Simulation summary

Crystal & Case & Theory & Remark & Oxygen-17 quadrupolar coupling C_Q [MHz] \\
\hline
amorphous phase of InGaZnO$_4$ (270 K/ps quench) & O atom (bonded to 4 Zn; 3.50 Å from the defect) at an O vacancy (charge +2; the missing O was bonded to 1 In, 1 Ga and 2 Zn; nearest metals Zn at 1.6 Å, In at 2.3 Å, Zn at 2.3 Å, Ga at 2.7 Å and In at 3.4 Å) & HSE06 on r2SCAN geometries & such values missed their lab check; a learned potential made the glass & 3.34 \\